First-principles data

ZnCd2CaTe4 (R3m) by DFT-PBEsol (remark: doubtful) → mean high-frequency relative permittivity 7.741, zero-frequency electronic refractive index (directional average) 2.782
Ca3BSbO3 (P63/mmc) by DFT-PBEsol → mean high-frequency relative permittivity 5.580, zero-frequency electronic refractive index (directional average) 2.362, double refraction (n_e − n_o) -0.126
La2SrF8 (C2/m) by DFT-r2SCAN → mean high-frequency relative permittivity 2.478, zero-frequency electronic refractive index (directional average) 1.574
dipotassium ditelluride (Pbam), (001) in-plane biaxial strain of -2.4% by DFT-PBEsol (remark: doubtful) → mean high-frequency relative permittivity 9.167, zero-frequency electronic refractive index (directional average) 3.028
ZrTl2Br5I (I4mm) by DFT-PBEsol → mean high-frequency relative permittivity 4.883, zero-frequency electronic refractive index (directional average) 2.210
AlInSc2N4 (Cmmm) by DFT-PBEsol (remark: doubtful) → mean high-frequency relative permittivity 9.694, κ_l,avg (300 K) 9.956 W m-1 K-1, κ_l,avg (300 K, no isotope scattering) 9.960 W m-1 K-1, zero-frequency electronic refractive index (directional average) 3.114
Bi2S2Se (Immm) by DFT-r2SCAN (remark: doubtful) → mean high-frequency relative permittivity 14.05, zero-frequency electronic refractive index (directional average) 3.748
AgYSr2Se4 (P2/m) by DFT-PBEsol (remark: doubtful) → mean high-frequency relative permittivity 7.295, zero-frequency electronic refractive index (directional average) 2.701
Ga2Te2Se (I41md) by DFT-PBEsol (remark: doubtful) → mean high-frequency relative permittivity 7.663, zero-frequency electronic refractive index (directional average) 2.768
PbTiScNaO6 (R3) by DFT-PBEsol → mean high-frequency relative permittivity 5.813, zero-frequency electronic refractive index (directional average) 2.411, double refraction (n_e − n_o) -0.010
MgRb2GeO4 (I-4) by r²SCAN+D3(BJ)-ATM → mean high-frequency relative permittivity 2.760, zero-frequency electronic refractive index (directional average) 1.661, double refraction (n_e − n_o) -0.013
Cu2MgSiS4 (Pmn21), (001)-plane biaxial strain: +1.5%, cell clamped out of plane by r²SCAN+D4 → mean high-frequency relative permittivity 5.963, zero-frequency electronic refractive index (directional average) 2.442
BeMg3SeTe2S (Cm) by DFT-r2SCAN → mean high-frequency relative permittivity 5.032, zero-frequency electronic refractive index (directional average) 2.243
CdHg3H4Br4 (P1) by DFT-PBEsol → mean high-frequency relative permittivity 3.834, zero-frequency electronic refractive index (directional average) 1.958
spinel CdIn2O4 (Fd-3m) by DFT-r2SCAN → mean high-frequency relative permittivity 4.376, zero-frequency electronic refractive index (directional average) 2.092, double refraction (n_e − n_o) 0.000
ThCs2Cl4Br2 (C2/m) by DFT-PBEsol → mean high-frequency relative permittivity 3.073, zero-frequency electronic refractive index (directional average) 1.753